{"compound": "ordered Sn0.2Ge0.1Si0.7", "space_group": "Imm2", "method": "PBEsol", "E_form [eV/atom]": 0.1}
{"compound": "ordered Hf0.5Zr0.5O2", "space_group": "I41/a", "system": "+1.5% uniaxial strain parallel to [001]", "method": "optB88-vdW", "computed direct band gap [eV]": 4.343}
{"compound": "Y3In4N7", "space_group": "C2/m", "system": "on the lattice of Y3Sc4N7", "method": "r2SCAN", "average electron effective mass [m_e]": 0.20}
{"compound": "KLaTi2O6", "space_group": "Amm2", "method": "PBE", "remark": "doubtful", "directionally averaged hole effective mass (harmonic mean) [m_e]": 1.279}